According to DFT (r2SCAN), SrNb5O8 (space group P4/m) has a mean Bader basin volume (Sr) of 17.3 Å³, a mean Bader basin volume (Nb) of 11.8 Å³ and a mean Bader basin volume (O) of 12.6 Å³. According to r2SCAN+rVV10, BeHg4Se5 (space group I-4, tetragonal) has a mean Bader basin volume (Hg) of 26.3 Å³, a mean Bader basin volume (Be) of 2.4 Å³ and a mean Bader basin volume (Se) of 30.4 Å³. According to DFT (r2SCAN), ZnBa2Ge (space group P2_1/m, monoclinic) has a volume of 34.8 Å³/atom. According to DFT (r2SCAN), NiPtP (space group P21/m) has an electrons per atom (filled shells, Ni 3d) of 8.8, a band centre from the Fermi level (filled shells, Ni 3d) of -2.47 eV, an electrons per atom (filled shells, Pt 5d) of 8.8, a band centre from the Fermi level (filled shells, Pt 5d) of -3.98 eV, an electrons per atom (filled shells, P 3p) of 3.6 and a band centre from the Fermi level (filled shells, P 3p) of -5.85 eV. At the DFT (r2SCAN) level, the 151Eu Mössbauer effect in EuLiP3O9 (space group P-1, triclinic) shows an isomer shift against EuF3 (Eu) of -15.0 mm/s, a quadrupole coupling (Eu) of 20.63 mm/s, a field gradient Vzz (Eu) of 16.4 ×10²¹ V/m² and a field gradient's asymmetry (Eu) of 0.18. At the r2SCAN+rVV10 level, C10H16CdN6NiO2 (space group C2/c, monoclinic) shows a mean Bader basin volume (Cd) of 15.2 Å³, a mean Bader basin volume (Ni) of 12.5 Å³, a mean Bader basin volume (C) of 9.1 Å³, a mean Bader basin volume (O) of 13.0 Å³, a mean Bader basin volume (N) of 18.2 Å³ and a mean Bader basin volume (H) of 6.2 Å³. At the DFT (r2SCAN) level, TiSr3O5 (space group I4/mcm, tetragonal) shows an elastic constant (C11) of 139 GPa, an elastic constant (C12) of 36.2 GPa, an elastic constant (C13) of 63.3 GPa, an elastic constant (C33) of 158 GPa, an elastic constant (C44) of 54.9 GPa and an elastic constant (C66) of 43.5 GPa. At the DFT (r2SCAN) level, ScRbAs2O7 (space group P2_1/c, monoclinic) shows an electrons per atom (filled shells, Rb 4p) of 6.0, a band centre from the valence band top (filled shells, Rb 4p) of -8.19 eV, an electrons per atom (filled shells, Sc 3d) of 1.1, a band centre from the valence band top (filled shells, Sc 3d) of -2.71 eV, an electrons per atom (filled shells, As 4s) of 0.5 and a band centre from the valence band top (filled shells, As 4s) of -8.23 eV. At the DFT (r2SCAN) level, TiZr2In2S6 (space group C2/m, monoclinic) shows a net moment of 0.00 μB/atom. According to DFT (r2SCAN), Mg4IrSn (space group P-1) has a field gradient Vzz (Sn) of 10.0 ×10²¹ V/m² and a field gradient's asymmetry (Sn) of 0.53. According to DFT (r2SCAN), Sc6O2N (space group R-3, rhombohedral) has a mean Bader basin volume (Sc) of 16.8 Å³, a mean Bader basin volume (O) of 12.7 Å³ and a mean Bader basin volume (N) of 14.8 Å³. At the DFT (r2SCAN) level, Tb2Pb2O7 (space group Fd-3m, cubic) (remark: 4f levels left out) shows an energy above hull of 0.0 meV/atom, a density of 9.20 g/cm³ and a formation energy with spin-orbit coupling of -2.294 eV/atom.